Computed values

The (110) surface of PdAu2Sn2Sb2 (C2/m) (7.9 Å film) was studied in r²SCAN, where its surface energy per unit area equals 0.60 J m⁻².
Pd$_\text{Sn}$ in rutile SnO$_{2}$ (P4$_{2}$/mnm) (12.5% Pd doping) was studied in HSE, where its cell length a equals 4.723 Å, its c equals 3.179 Å, its average distance from the dopant site to its 6 nearest neighbors equals 2.001 Å and its per-atom volume change ΔV/V$_{0}$ equals -1.653 %.
Within r2SCAN+rVV10, BaNiRuGe2 (I-4m2) is found to have an average volume per atom of 20.4 Å^3/atom.
Y2TiMnGa2B (Cm) was studied in TASK, where its magnetic moment equals 0.42 Bohr magnetons per atom.